{"compound": "La2Cu9Ni3As7", "space_group": "P-6", "method": "PBE", "largest local magnetic moment (spin contribution) [μ_B]": 0.000}